SiC₂N₄ (#224) | DFT (PBEsol) (remark: doubtful: two programs disagree under PBEsol) | energy of formation: -0.19 eV per atom
Li2CaZrAs4 (P4mm) | SCAN (remark: doubtful: it includes the strain energy of another functional's geometry) | energy of formation: -0.93 eV per atom
Sr4Ti4O11 (Pmm2) | DFT (PBEsol) | energy of formation: -3.13 eV per atom
Hg₂As₃Br (#15) | DFT (r2SCAN) | energy of formation: -0.25 eV per atom
Cd4Hg6Se4Te5S (Pm) | DFT (PBEsol) | energy of formation: -0.28 eV per atom
MoNiB₂ (#62) | r²SCAN-L (remark: doubtful: it includes the strain energy of another functional's geometry) | energy of formation: -0.35 eV per atom
TiTaW₄ (#65) | hybrid DFT (HSE06) (remark: doubtful: it includes the strain energy of another functional's geometry) | energy of formation: -0.07 eV per atom
AgIn8 (I4/mmm) | DFT (PBEsol) | energy of formation: 0.02 eV per atom
Sc₆As₂S (#12) | PET-OMat-S (machine-learned potential) | energy of formation: -1.08 eV per atom
ScGeSe₃ (#36), 2D sheet, 1L | PET-OMat-S (machine-learned potential) (remark: doubtful: it includes the strain energy of another functional's geometry) | energy of formation: -0.90 eV per atom
Ti₁₂CO₃N₂ (#35) | DFT (PBEsol) | energy of formation: -1.59 eV per atom
Bi2Sb2S3Te3 (Pm) | PET-OMAD-S+D3(BJ) (machine-learned potential) | energy of formation: -0.27 eV per atom
La2Y3GaSe4 (Cm) | DFT (PBEsol) | energy of formation: -1.67 eV per atom
SrCu2Se2 (P-3m1) | hybrid DFT (HSE06) | energy of formation: -1.05 eV per atom
AuHS (#39) | DFT (r2SCAN) (remark: doubtful: it includes the strain energy of another functional's geometry) | energy of formation: -0.17 eV per atom
SrN (#12) | optB88-vdW (remark: doubtful: it includes the strain energy of another functional's geometry) | energy of formation: -0.98 eV per atom